Simulation summary

[RPBE on rescaled r2SCAN geometries] Al3Ti (space group I4/mmm), suspended 0.79 nm diameter [100]-oriented nanowire, D022 structure, 12 atoms per repeat, as Al9Ti3: largest local magnetic moment on any atom = 1.36 μB, lowest site magnetic moment (largest moment taken as positive) = -0.02 μB, summed site magnetic moments Σm_i per 12-atom cell = 2.83 μB